Simulation summary

Crystal & Case & Theory & Remark & Result \\
\hline
the reaction CH3NH2* → CH3* + NH2* on Al-terminated RuAl(100) & - & RPBE//rev-vdW-DF2 & the program warned about an electronic state & E$_{TS}$ − E$_{IS}$, with the adsorbed reactant as initial state 1.81 eV \\
the reaction SiCH3* → CH3* + Si* on Si-terminated Mo3Si(110) & - & RPBE//rev-vdW-DF2 & - & E$_{TS}$ − E$_{IS}$, with the adsorbed reactant as initial state 1.19 eV \\
CHC(CF$_3$)O(ads) → CHC(CF$_2$)O(ads) + F(ads) on the Cu(111) surface & - & optB88-vdW//rev-vdW-DF2 & the same calculation in rev-vdW-DF2 missed its lab check & E$_{TS}$ − E$_{IS}$, with the adsorbed reactant as initial state 0.93 eV \\
reaction Mo(CH2CHCH2)Cp(CO)2* → MoCp(CO)2* + CH2CHCH2* on Mo(110) precovered with 1.7 CH2CHCH2 per nm² & 1.75 nm² cell & optB88-vdW//rev-vdW-DF2 & the same calculation in rev-vdW-DF2 missed its lab check on clean surfaces' barriers; an adsorbed state may be short-lived & E$_{TS}$ − E$_{IS}$, with the adsorbed reactant as initial state 0.12 eV \\
TiBr$_3$* → TiBr$_2$* + Br* step on the Al-terminated γ-TiAl(110) slab & - & optB88-vdW//rev-vdW-DF2 & the same calculation in rev-vdW-DF2 missed its lab check & E$_{TS}$ − E$_{IS}$, with the adsorbed reactant as initial state 0.32 eV \\
CH$_2$OH* → CH$_2$* + OH* on Pt(111) & - & RPBE//rev-vdW-DF2 & - & E$_{TS}$ − E$_{IS}$, with the adsorbed reactant as initial state 1.51 eV \\
dissociation of adsorbed SiH$_3$SiH$_2$SiH$_2$ to adsorbed SiH$_3$SiH$_2$ and SiH$_2$ on Sc/Si-terminated ScSi(010) (c < a < b setting) & - & rev-vdW-DF2 & this method missed its lab check; the program warned about an electronic state & E$_{TS}$ − E$_{IS}$, with the adsorbed reactant as initial state 0.58 eV \\
the reaction WOI4* → WI4* + O* on Si-terminated tetragonal WSi2(112) & - & rev-vdW-DF2 & this method missed its lab check; the surface itself rearranges; only an estimate, as no saddle converged & E$_{TS}$ − E$_{IS}$, with the adsorbed reactant as initial state 0.82 eV; E$_a$,app (from the gas-phase reactant) -2.85 eV \\